Computed values

[HSE06@PBE] θ-Al2O3 (C2/m): calculated band gap = 6.49 eV [measured: band gap 7.4 eV (θ)]
[r2SCAN+D3(BJ)] monoclinic NbSnS₃Se (Cm, monoclinic): lattice constant a = 13.41 Å, lattice constant b = 3.596 Å, lattice constant c = 13.13 Å, density = 4.641 g/cm³, mean distance to the nearest neighbour = 2.476 Å, β of the conventional cell = 119.1 °
[DFT (PBE)] ZnGeO₃ ilmenite: formation energy = -1.55 eV/atom
[DFT (PBEsol)] MoAl5 (P6322), (10-10) surface, 12.7 Å film: mean distance to the nearest neighbour = 2.687 Å, distance between the film's outermost nuclei = 11.34 Å, shortest distance between two atoms = 2.592 Å
[DFT (PBE)] rhombohedral VSiC₂ (R3m, rhombohedral), (112̄0) slab, 4.6 Å thick layer: density of states within about 0.2 eV of the Fermi level = 0.400 states/eV per atom
[r2SCAN meta-GGA] PdAuSn8, (010) film, about 12 Å thick (on the ordered crystal's own axes): work function = 4.14 eV
[DFT (PBE)] gray antimony (Sb), In on a lattice site, 1 out of 32: density of states within about 0.4 eV of the Fermi level = 0.252 states/eV per atom
[DFT (PBEsol)] cubic perovskite SrHfO₃, vanadium dopant on a Hf site, 1 out of 8: net spin moment of the cell = 1 μB, largest spin moment on one atom = 0.895 μB
[DFT (PBE)] orthorhombic Ba₂CaHf₂ZrO₉ (Amm2, orthorhombic): density = 6.852 g/cm³, mean distance to the nearest neighbour = 2.203 Å, lattice constant a = 4.174 Å, lattice constant b = 5.911 Å, lattice constant c = 17.82 Å, mean distance from Hf to its 6 nearest neighbours = 2.092 Å
[r2SCAN meta-GGA] monoclinic ordered Sc₀.₈In₀.₂N (C2/m, monoclinic), (1 0 0) slab, 18.4 Å thick layer: ionization potential = 3.32 eV
[DFT (PBEsol)] chlorargyrite (AgCl), (0 0 1) slab, 8.4 Å thick layer: ionization potential = 5.35 eV [measured: AgCl (Fm-3m): ionisation energy 6 eV (photoemission threshold)]
[MS2] hexagonal TaNb₅N₆ (P6̄m2, hexagonal), Ti dopant on a Nb site (site 2 of 3), Ti doping level: 20%: density of states within about 0.4 eV of the Fermi level = 0.302 states/eV per atom